crystal & symmetry & system & measured & theory & remark & result \\
\hline
AlZr$_{6}$O & R$\bar{3}$ & - & - & r2SCAN meta-GGA & - & density ρ 6.18 g/cc; energy above the convex hull of competing phases 89 meV/atom; cohesive energy of the solid 5.90 eV per atom; Fermi-level density of states 0.87 per eV per atom \\
Nb2SeF14 & P21/c & - & - & r2SCAN+rVV10 & - & density ρ 3.37 g/cc; energy above the convex hull of competing phases 6 meV/atom; cohesive energy of the solid 4.60 eV per atom \\
CdAuSr & Pnma & - & - & r2SCAN meta-GGA & - & heat of formation -0.65 eV per atom \\
AlAuMg$_{2}$ & Cmcm & - & - & r2SCAN meta-GGA & - & density ρ 6.12 g/cc; cohesive energy of the solid 2.98 eV per atom; Fermi-level density of states 0.29 per eV per atom \\
Heusler GaHfNi$_{2}$(111) slab & - & nonmagnetic calculation & - & r2SCAN+rVV10 & - & E$_{surf}$ 2.39 J m-2 \\
GaNb$_{3}$C$_{2}$ & P6$_{3}$/mmc & neutral v$_\text{Ga}$ center & - & r2SCAN meta-GGA & - & change in total cell magnetization due to one vacancy 0.00 μB \\
Cu$_{2}$ZrSi$_{2}$ & I4/mmm & - & - & r2SCAN meta-GGA & - & density ρ 6.40 g/cc; energy above the convex hull of competing phases -15 meV/atom; cohesive energy of the solid 5.06 eV per atom; Fermi-level density of states 0.20 per eV per atom \\
Ir$_{3}$ScB & Pm$\bar{3}$m & - & - & r2SCAN meta-GGA & - & G 132 GPa; tensile modulus 338 GPa \\
K2Hf2O5 & Pnna & (010) surface & - & r2SCAN meta-GGA & - & E$_{surf}$ 0.93 J m-2 \\
cubic SrVO3 & Pm-3m & (210) surface & - & r2SCAN meta-GGA & - & E$_{surf}$ 1.21 J m-2 \\
SnAgCe & P6$_{3}$mc & - & - & r2SCAN meta-GGA & - & G 40 GPa; tensile modulus 101 GPa \\
Ba3Mo2O9 & R-3c & interstitial Cu & - & r2SCAN, against HSE06's band edges & - & depth of the donor charge transition level from the CBM 0.55 eV; defect acceptor level above the valence band edge 3.66 eV; trap depth of the deepest defect level, relative to the nearest band edge 1.34 eV \\
NiYGe$_{2}$(110) slab & Cmcm & slab: large & - & r2SCAN meta-GGA & - & meta-GGA (r2SCAN) adsorption energy for *S -2.20 eV \\
BiTlNa & C2/m & - & - & r2SCAN+rVV10 & - & mean atomic volume 29.6 Å³ per atom \\
low quartz (SiO$_{2}$) & - & neutral v$_\text{O}$ center, O-rich conditions & - & r2SCAN+U & - & formation energy 5.85 eV \\
ErCu6Al6 & Immm & - & - & r2SCAN meta-GGA & - & bulk modulus 126 GPa \\
Cu2MgSiSe4 & Pmn21 & - & density 4.676 g/cm³ (orthorhombic, single crystal, calculated from X-ray cell) & HSEsol & - & calculated minimum direct band gap 2.14 eV; density ρ 4.76 g/cc; energy above the convex hull of competing phases -10 meV/atom \\
WNbTiBi$_{5}$O$_{15}$ & Cc & - & - & r2SCAN meta-GGA & - & heat of formation -2.05 eV per atom \\
K2Bi8Se13 & C2/m & (101) surface & - & r2SCAN meta-GGA & may be polar & E$_{surf}$ 0.32 J m-2 \\
V$_{3}$MgO$_{8}$ & P2$_{1}$/c & - & - & r2SCAN+U & the magnetic order is undecided & largest atomic magnetic moment 0.70 μB; saturation magnetisation μ_0M_s 0.08 T; min(E$_{non}$-FM) − E$_{FM}$ 0.0 meV per magnetic atom \\
Ti$_{8}$Gd$_{7}$O$_{26}$ & P1 & - & - & r2SCAN+U & the magnetic order is undecided & total magnetic moment per atom 0.20 μB/atom \\
Pt$_{2}$Bi$_{2}$O$_{7}$ & Fd$\bar{3}$m & - & - & r2SCAN meta-GGA & - & bulk modulus 199 GPa \\
AgGe$_{32}$Si$_{31}$(100) slab & P$\bar{4}$3m & - & - & r2SCAN meta-GGA & - & E$_{surf}$ 1.27 J m-2 \\
AuGeSiP3 & Cm & - & - & HSE06 hybrid DFT & - & heat of formation -0.10 eV per atom \\